zinc oxide, Zn-site Cu neighboring O-site N (Cu_Zn–N_O), charge 0, spin 1, about C1 symmetry, nucleus: Cu with 1 N at 1.82 Å and 3 O at 1.98 to 2.02 Å, part of the defect and with the most spin by HSE06 hybrid DFT (remark: transition-metal guests' couplings missed their lab check; much of the isotropic part may be the PAW potential's error; the orbital term is left out, and may be large) -> ⁶³Cu principal hyperfine coupling constant (smallest in magnitude) 184 MHz, intermediate-magnitude principal value of the ⁶³Cu hyperfine tensor -239 MHz, ⁶³Cu principal hyperfine coupling constant (largest in magnitude) -245 MHz, core spin-polarization contribution to A_iso(⁶³Cu) -112 MHz
rutile titanium dioxide, Ti-site Cu (Cu_Ti), charge +2, spin 5/2, about C1 symmetry, nucleus: Cu with 6 O at 1.95 to 1.97 Å, part of the defect and with the most spin by HSE06 hybrid DFT (remark: transition-metal guests' couplings missed their lab check; a lower, rearranged state exists; much of the isotropic part may be the PAW potential's error; the orbital term is left out, and may be large) -> ⁶³Cu principal hyperfine coupling constant (smallest in magnitude) -138 MHz, intermediate-magnitude principal value of the ⁶³Cu hyperfine tensor -139 MHz, ⁶³Cu principal hyperfine coupling constant (largest in magnitude) -152 MHz, core spin-polarization contribution to A_iso(⁶³Cu) -67.0 MHz
low quartz (silica), O-site C neighboring an interstitial Cu atom (C_O–Cu_i), charge 0, spin 1/2, about C1 symmetry, nucleus: Cu with 1 C at 1.82 Å and 1 O at 1.94 Å, part of the defect, 1.82 Å from the atom with the most spin by HSE06 hybrid DFT (remark: transition-metal guests' couplings missed their lab check; much of the isotropic part may be the PAW potential's error; the orbital term is left out, and may be large) -> ⁶³Cu principal hyperfine coupling constant (smallest in magnitude) -96.5 MHz, intermediate-magnitude principal value of the ⁶³Cu hyperfine tensor -139 MHz, ⁶³Cu principal hyperfine coupling constant (largest in magnitude) -279 MHz, core spin-polarization contribution to A_iso(⁶³Cu) -28.9 MHz
m-hafnium oxide, Hf-site Cu (Cu_Hf), charge -1, spin 1, about C1 symmetry, nucleus: Cu with 6 O at 1.92 to 2.31 Å, part of the defect and with the most spin by HSE06 hybrid DFT (remark: transition-metal guests' couplings missed their lab check; the ground state is unsure; much of the isotropic part may be the PAW potential's error; the orbital term is left out, and may be large) -> ⁶³Cu principal hyperfine coupling constant (smallest in magnitude) -272 MHz, intermediate-magnitude principal value of the ⁶³Cu hyperfine tensor -280 MHz, ⁶³Cu principal hyperfine coupling constant (largest in magnitude) -334 MHz, core spin-polarization contribution to A_iso(⁶³Cu) -158 MHz
bixbyite In2O3 (Ia-3), Cu on In's site, charge +1, spin 3/2, on the In site with 6 O at a mean 2.18 Å, about C1 symmetry, nucleus: Cu with 6 O at 1.99 to 2.08 Å, part of the defect and with the most spin by HSE06 hybrid DFT (remark: transition-metal guests' couplings missed their lab check; the ground state is unsure; much of the isotropic part may be the PAW potential's error; the orbital term is left out, and may be large) -> ⁶³Cu principal hyperfine coupling constant (smallest in magnitude) -195 MHz, intermediate-magnitude principal value of the ⁶³Cu hyperfine tensor -208 MHz, ⁶³Cu principal hyperfine coupling constant (largest in magnitude) -246 MHz, core spin-polarization contribution to A_iso(⁶³Cu) -107 MHz
tetragonal strontium titanate (I4/mcm), Ti-site Cu (Cu_Ti), charge -1, spin 1, about C1 symmetry, nucleus: Cu with 6 O at 1.97 to 2.00 Å, part of the defect and with the most spin by HSE06 hybrid DFT (remark: transition-metal guests' couplings missed their lab check; much of the isotropic part may be the PAW potential's error; some of the distortion may be the host's own; the orbital term is left out, and may be large) -> ⁶³Cu principal hyperfine coupling constant (smallest in magnitude) -280 MHz, intermediate-magnitude principal value of the ⁶³Cu hyperfine tensor -280 MHz, ⁶³Cu principal hyperfine coupling constant (largest in magnitude) -283 MHz, core spin-polarization contribution to A_iso(⁶³Cu) -168 MHz
silicon, Zn at a substitutional site neighboring an interstitial Cu atom (Zn_Si–Cu_i), charge +1, spin 1, about C3v symmetry, nucleus: Cu with 1 Zn at 2.34 Å and 6 Si at 2.55 to 2.58 Å, part of the defect, 2.58 Å from the atom with the most spin by HSE06 hybrid DFT (remark: transition-metal guests' couplings missed their lab check; the ground state is unsure; probably depends on the cell's size; much of the isotropic part may be the PAW potential's error; the orbital term is left out, and may be large) -> ⁶³Cu principal hyperfine coupling constant (smallest in magnitude) -75.2 MHz, intermediate-magnitude principal value of the ⁶³Cu hyperfine tensor -86.7 MHz, ⁶³Cu principal hyperfine coupling constant (largest in magnitude) -86.7 MHz, core spin-polarization contribution to A_iso(⁶³Cu) -9.15 MHz
zinc-blende SiGe (F-43m), Cu on Si's site, an ordered alloy, charge -2, spin 1/2, about Cs symmetry, nucleus: Cu with 4 Ge at 2.32 to 2.36 Å, part of the defect, 2.36 Å from the atom with the most spin by HSE06 hybrid DFT (remark: transition-metal guests' couplings missed their lab check; much of the isotropic part may be the PAW potential's error; the orbital term is left out, and may be large) -> ⁶³Cu principal hyperfine coupling constant (smallest in magnitude) 68.0 MHz, intermediate-magnitude principal value of the ⁶³Cu hyperfine tensor -69.7 MHz, ⁶³Cu principal hyperfine coupling constant (largest in magnitude) -144 MHz, core spin-polarization contribution to A_iso(⁶³Cu) -28.1 MHz
4H-SiC (P63mc), Cu on Si's site, 4H polytype, charge 0, spin 3/2, on the hexagonal site of Si, about C3v symmetry, nucleus: Cu with 4 C at 2.01 to 2.02 Å, part of the defect and with the most spin by HSE06 hybrid DFT (remark: transition-metal guests' couplings missed their lab check; much of the isotropic part may be the PAW potential's error; the orbital term is left out, and may be large) -> ⁶³Cu principal hyperfine coupling constant (smallest in magnitude) -158 MHz, intermediate-magnitude principal value of the ⁶³Cu hyperfine tensor -159 MHz, ⁶³Cu principal hyperfine coupling constant (largest in magnitude) -159 MHz, core spin-polarization contribution to A_iso(⁶³Cu) -42.2 MHz